Calculated properties

compound; space group; system; method; remark; result
pristine (101) facet of anatase TiO2; -; "surface Ti atom (bonded to 5 O, and to O of the adsorbate; 0.7 Å below the adsorbate-free surface's top heavy atom) beside intact adsorbed acetic acid, adsorbed at an areal density of 0.86/nm²"; r2SCAN ΔSCF on r2SCAN+rVV10 geometries; "its calibration, in a metal, may not carry over; less sure for a transition metal in a compound"; binding energy Eb of the titanium 2p3/2 level with respect to the vacuum level of the surface without adsorbates (calibrated to one measured line) 463.55 eV
V_O + N near the interface of m-HfO2(001) on amorphous SiO2; -; a-SiO2 side of interface 1, d = 0.6 Å; HISS; "one site in one model; the defect moves or rebonds away from this site; includes a wider rearrangement of the stack; not checked against measurements"; "passivation reaction energy (negative if exothermic) exchanging atoms with N2 molecules (Fermi level at mid-gap of monoclinic HfO2) 2.47 eV; passivation reaction energy (negative if exothermic) from NH3, releasing 3/2 H2 (Fermi level at mid-gap of monoclinic HfO2) 3.70 eV"
a Ga vacancy near the interface of HfO2 on GaN(0001); -; 6.1 Å into the GaN from interface 1, the Ga face, (0001), of GaN against HfO2, at a site bonded to 4 N; hybrid DFT (HSE06); "one site in one model; the defect moves or rebonds away from this site; this method missed its lab check"; "thermodynamic charge transition level ε(+4/+3) referenced to the GaN valence band maximum 0.30 eV; trap depth below the GaN conduction band edge, +4/+3 transition 2.91 eV; (+4/+3) charge transition level above the a-HfO2 VBM 1.42 eV; (+4/+3) charge transition level below the CBM of amorphous HfO2 4.13 eV; thermodynamic charge transition level ε(+3/0) referenced to the GaN valence band maximum 1.03 eV; trap depth below the GaN conduction band edge, +3/0 transition 2.18 eV"
an O vacancy holding one H in amorphous Al-Sn-Zn oxide (Al:Sn:Zn = 1:2:4); -; charge -1, with H bonded to Sn at 1.76 Å, and 2.51 Å from the nearest O; DFT (r2SCAN); "a learned potential made the glass; this method's wavenumbers just missed their lab check"; "ω_max of H (harmonic) 1726 cm^-1; QB(H) -0.43 e"
H3O⁺-assisted hydrolysis of the Zr–N bond of Zr(OH)3-NH2 (a model cluster for the oxidized zirconium nitride surface) in water; -; hydrolysis in 1 M etchant with 3 extra explicit solvent waters; r2SCAN-D4/SMD//B3LYP-D4; "this method missed its lab check; the metal has fewer neighbors than in many solids, so may react far more easily than its film; the metal may hold too few waters; ωB97M-V's barriers on metals are below measured ones"; "Gibbs free energy barrier at 25 °C (largest rise from the reactants or any preceding minimum) 49.8 kJ/mol; log₁₀(k_TST/s⁻¹) per bond (25 °C, [etchant] = 1 M) 4.1"
bare wurtzite ZnO(10-10); -; ligand transfer O* + BF3 → O-BF2* + F*, which hands F to a top Zn atom (originally bonded to 3 O), 1.34 nm² cell; HSE06-D3(BJ)//r2SCAN+rVV10; "not checked against measurements; a higher saddle may lie on the way; the saddle covers only part of the step"; barrier height for the reverse reaction 0.09 eV
GaN(10-10) (bare); -; "band of the rock of CH3 bonded to N (mixed with the antisymmetric deformation of CH3 bonded to N; the highest in wavenumber of 3 such; 4 modes per cell) at the reacting site after the step Hf(NMe2)4 → Hf(NMe2)3* + NMe2*, 1.0 nm² surface cell"; rev-vdW-DF2; "not checked against measurements; the product may have lower forms"; infrared intensity I⊥ (per cell, field perpendicular to the surface plane) 24 km/mol
Si(OH)3-Si(SiH3)2GeH3 SiGe cluster model with its Si-Si bond oxidized by HO2⁻ in aqueous solution; -; microsolvated by 3 additional H2O, c(etchant) = 1 mol/L, oxidation in multiple steps; B3LYP-D4/C-PCM; this method missed its lab check; free energy difference at 25 °C between the two points that fix the ωB97M-V barrier (upper minus lower) 43.2 kJ/mol
o-hafnium(IV) oxide; Pca21, No. 29; substitutional Mg impurity at the Hf site next to a vacancy on the O sublattice, charge -1, spin 1/2, on the O site with 3 Hf at a mean 2.10 Å, about C1 symmetry, nucleus: O with 2 Hf at 2.00 to 2.08 Å and 1 Mg at 2.12 Å, 3.18 Å from the atom with the most spin; hybrid DFT (HSE06); "the electron may be partly the host's own; the sign means little, as η is near 1"; "e²qQ/h for ¹⁷O 1.01 MHz; η_EFG 0.91"
gas-phase ligand exchange AlH(CH3CH(CH3)O)(CH3) + SiH4 → AlH2(CH3CH(CH3)O) + SiH3CH3; -; -; ωB97M-V//ωB97X-D3(BJ); -; "ratio of the Eckart tunneling-corrected to the uncorrected rate constant for the highest TS at 100 °C 1.1; ratio of the Eckart tunneling-corrected to the uncorrected rate constant for the highest TS at 200 °C 1.1; ratio of the Eckart tunneling-corrected to the uncorrected rate constant for the highest TS at 300 °C 1; ratio of the Eckart tunneling-corrected to the uncorrected rate constant for the highest TS at 400 °C 1"
vitreous MgAl2O4; -; one H2 molecule, most stable site in a single supercell, center 2.46 Å from the nearest unperturbed host atom, shortest guest–host distance d(H–O) = 2.40 Å; r2SCAN on r2SCAN+rVV10 geometries; "not checked against measurements; a learned potential made the glass"; ΔE_sol (free gas → dissolved state, negative if exothermic) 0.31 eV
amorphous InGaZnO4 (cooled at 3 K/ps); -; "O atom (neighbours Zn at 1.90 Å (which has 5 O), Zn at 2.00 Å (4 O), In at 2.13 Å (5 O); 2.42 Å from the defect) at an O vacancy with one H 2.4 Å away (charge -1; as H on metal; the missing O was bonded to 2 Ga and 1 Zn; the metals nearest to the vacant site are Zn at 1.4 Å, Ga at 1.4 Å, Ga at 2.0 Å, Zn at 3.4 Å and Zn at 3.7 Å)"; LAK on r2SCAN geometries; "such values missed their lab check; a learned potential made the glass; it may ionize in a larger cell; metals trap two of the electrons, and in HSE06 such forms are almost never as stable as charge +1"; "¹⁷O quadrupole coupling constant (C_Q) -2.40 MHz; quadrupolar asymmetry 0.07"
the product complex of the gas-phase protolysis Ru(Me-amd)2(CO)2 + H2O2 → Ru(Me-amd)(OOH)(CO)2 + HMe-amd; -; "singlet; HMe-amd: N,N'-dimethylacetamidine, Me-amd: N,N'-dimethylacetamidinate"; ωB97X-D3(BJ); -; "Ru–N distance (bond broken in the reaction) 2.14 angstrom; Mayer bond order of the Ru–N bond broken in the reaction 0.43; H–O distance (bond broken in the reaction) 1.64 angstrom; Mayer bond order of the H–O bond broken in the reaction 0.16; Ru–O distance (bond formed in the reaction) 2.08 angstrom; Mayer bond order of the new Ru–O bond made by the reaction 0.58"
CHCHCC* fragmentation step giving CHCC* + CH* on a Ti5Si3(0001) slab with an Si/Ti mixed termination; -; -; rev-vdW-DF2; "not checked against measurements; the program warned about an electronic state"; ΔEr (each adsorbed species calculated separately) -0.74 eV
N on O's site near the interface of amorphous HfO2 on amorphous InGaZn4O7; -; 1.9 Å into the amorphous InGaZn4O7 from interface 2, at a site bonded to 1 Ga + 1 In + 2 Zn; HISS; "one site in one model; shallow levels aren't counted; a nearby site is lower; a lower state of another sort isn't counted; includes a wider rearrangement of the stack; a more oxidized form may be more stable"; "stable charge state at the a-InGaZn4O7 VBM 5 e; stable charge state with the Fermi level at the conduction band minimum of a-InGaZn4O7 -1 e"
zincblende Si0.5Ge0.5; F-43m, No. 216; substitutional Ir impurity at the Si site, chemically ordered alloy, total spin moment of 0 μ_B in the +1 charge state and 1 μ_B in the 0 charge state; DD-r2SCAN; such values missed their lab check; "structural relaxation energy of the q = +1 state from the atomic positions of the q = 0 state 0.11 eV; Huang–Rhys factor S for relaxation in charge state +1 from the geometry of charge state 0 8.5; effective harmonic phonon energy of the q = +1 potential energy curve in the +1/0 configuration coordinate diagram 13 meV; structural relaxation energy of the q = 0 state from the atomic positions of the q = +1 state 0.11 eV; Huang–Rhys factor S for relaxation in charge state 0 from the geometry of charge state +1 8.3; effective harmonic phonon energy of the q = 0 potential energy curve in the +1/0 configuration coordinate diagram 13 meV"
GaN (P63mc) with Y on 2.78% of the Ga sites (1.2×10²¹ cm⁻³); -; periodic array of neutral dopants, at the undoped r2SCAN lattice, no spin-orbit coupling; TASK on r2SCAN geometries; not checked against measurements; "center of gravity of the yttrium d level in the conduction band referenced to the valence band maximum 6.17 eV; minimum energy E_min of the Y d-derived band in the CB (vs. VBM) 5.94 eV; top of the Y-derived d level resonant in the conduction band, referenced to Ev 6.40 eV; fractional occupancy f of the Y d resonance in the conduction band 0.0 %; Y contribution to the Y d-derived level in the conduction band 33 %"
(01-12) surface of α-AlF3 at its hexacoordinate site; -; reaction Al(CO)2* + 3 F* → Al vacancy + AlF3(CO)2(g) at a top Al atom (originally bonded to 6 F), 1.92 nm² supercell; rev-vdW-DF2//r2SCAN+rVV10; "not checked against measurements; a state may be metastable"; energy change on desorption of the etch product 2.38 eV
gas-phase dissociative ionization e⁻ + CrCp(OH) → Cr(OH)⁺ + Cp + 2 e⁻; -; -; CCSD(T)//ωB97X-D3(BJ); not checked against measurements; thermochemical reaction threshold ΔE(0 K) 11.12 eV
bare Ti(0001); -; "surface Ti atom (bonded to H and 9 Ti, and to O of the adsorbate; 0.1 Å above the adsorbate-free surface's top heavy atom; one of 2 alike) beside reacted EtOH (split into C2H5O (on Ti) and H (on Ti)), coverage 0.84 per nm²"; r2SCAN on r2SCAN+rVV10 geometries; other products may be lower; "Bader charge on Ti in the ground state 0.51 e; Bader charge of Ti with the core hole (hole charge included) -0.18 e"
amorphous mixed oxide of indium, gallium and zinc in the atomic proportions 1:2:1; -; "H atom (neighbours Ga at 1.60 Å (which has 3 O), Zn at 1.99 Å (4 O); nearest O at 2.63 and 2.73 Å) at an O vacancy holding one H (charge +1; as H on metal; the missing O was bonded to 2 Ga and 1 Zn; nearest metals Ga at 1.7 Å, Zn at 2.2 Å, Ga at 2.9 Å, Ga at 3.0 Å and Zn at 3.3 Å)"; DFT (r2SCAN); "such values missed their lab check, which had only other elements; a learned potential made the glass; includes a lasting rearrangement of the glass"; "quadrupolar coupling C_Q(²H) 0.075 MHz; quadrupolar asymmetry 0.10"
Mo(110) with no preadsorbed species; -; "band of the symmetric stretch of H bonded to Mo and Si (mixed with the antisymmetric stretch of H bonded to Mo and Si; 2 modes per cell) at the reacting site after the step SiH3(NiPr2) → SiH3* + NiPr2*, 1.1 nm² surface cell"; r2SCAN+rVV10; "such values missed their lab check in r2SCAN+rVV10; the product may have lower forms"; "intensity-weighted band center in the harmonic approximation 1530 cm^-1; harmonic freq. (deuterated, H → D) 1088 cm^-1"
MgZnO2 (Pmc21) with Nb on 3.12% of the Mg sites (6.6×10²⁰ cm⁻³); -; ordered alloy, periodic array of neutral dopants, at the undoped r2SCAN lattice, no spin-orbit coupling; TASK on r2SCAN geometries; the same calculation in HSE06 missed its lab check; calculated energy gap change due to doping, between the band edges of host character -0.076 eV
bare (111)-oriented aluminum surface; -; "N atom (in H3N2; bonded to 2 H and N, and to Al of the surface) of the adsorbed product of the step N2H4 → NHNH2* + H* (N2H4 dissociates at a bond to H), adsorbed at an areal density of 0.91/nm²"; r2SCAN ΔSCF on r2SCAN+rVV10 geometries; "its lab check passed, but had no case like this; the product may have lower forms"; EB(N 1s) (EF = 0, calibrated to one experimental line) 401.07 eV
adsorbed Rh(PF3)2 on Rh(100); -; -; optB88-vdW//rev-vdW-DF2; "the same calculation in rev-vdW-DF2 missed its lab check; a ligand is bound by another atom than usual"; formation energy relative to Rh(s), HF(g), PH3(g) and H2(g) -5.73 eV
the reaction MoF6* → MoF5* + F* on Si-terminated tetragonal MoSi2(112) precovered with 7.3 H per nm²; -; 1.24 nm² cell; optB88-vdW//rev-vdW-DF2; "the same calculation in rev-vdW-DF2 missed its lab check on clean surfaces' barriers; the layer rearranges into a higher form than its reference, and a lower one may exist; a ligand has nearly left the adsorbed molecule; the surface itself rearranges; the saddle is mainly another motion than the bond's breaking"; forward activation barrier from the adsorbed reactant 0.35 eV
Co(CH2CHCH2)(CO)3/SiCl4/H2 thermal ALD of CoSi2 (dosed in that order) on Co/Si-terminated CoSi2(110); -; doses: 10 Pa for 2 s then 100 Pa for 10 s then 100 Pa for 10 s, with 5 s purges; a mean-field microkinetic model on optB88-vdW//rev-vdW-DF2 (worse than guessing on published processes); "this model missed its lab check; the model has no sink for the precursor's carbon, so any that stays limits growth; no growth of CoSi2; that may be false, as this functional puts deposition too far uphill; not yet steady"; "net Co GPC at 100 °C 0.027 atoms/nm²; net Si GPC at 100 °C 0.019 atoms/nm²"
orthorhombic zirconium disilicide; Cmcm, No. 63; migration of the W interstitial, unit cell chosen so that c < a < b; RPBE on r2SCAN geometries; not checked against measurements; "activation energy for migration within the (010) plane 3.12 eV; upper-bound activation energy for migration in three dimensions 5.51 eV; dissolution energy of W at the rate-limiting saddle point (reference: bulk tungsten) 5.06 eV"
TaB2; P6/mmm; Ni on B's site; DFT (r2SCAN); -; "q_Bader(Ni) -0.94 e; μ(Ni) 0 μ_B; defect relaxation volume 6.9 Å^3; nearest Ni–B separation 1.90 angstrom"
the aqueous cleavage of the Si-N bond of Si(OH)2F-NHSiH3 (a cluster model of silicon nitride) by HF with HCl; -; 3 further explicit waters, etchant at 1 mol/L, its parts already together, associative path; r2SCAN-D4/SMD//B3LYP-D4; "this method missed its lab check; the change with temperature is unreliable; ωB97M-V's Si-N barriers are far below those from measured etch rates"; base-10 logarithm of the per-bond Eyring rate in s⁻¹ at 80 °C and a pre-associated etchant concentration of 1 mol L⁻¹ 7.0
amorphous In-Ga-Zn oxide (In:Ga:Zn = 1:4:1); -; "In atom (bonded to 6 O; 3.40 Å from the defect) at interstitial H (charge +1; as a hydroxyl; nearest metals Ga at 2.4 Å, Zn at 2.5 Å, Ga at 3.1 Å, Ga at 3.2 Å and Ga at 3.3 Å)"; DFT (r2SCAN); "such values missed their lab check, which had only other elements; a learned potential made the glass; includes a lasting rearrangement of the glass"; "quadrupole coupling constant C_Q of ¹¹⁵In -202 MHz; quadrupolar asymmetry 0.51"
CuCl (110) surface; -; reaction Cu* + Cl* + Hacnac(g) → Cu vacancy + Cu(acnac)(g) + HCl(g) (acnac = 4-iminopent-2-en-2-olate) at a top Cu atom (originally bonded to 3 Cl), 1.60 nm² supercell; rev-vdW-DF2//r2SCAN+rVV10; "r2SCAN+rVV10 missed its lab check on which materials etch; the whole slab distorted, so it may not be the real surface"; ΔE_overall per atom removed 2.58 eV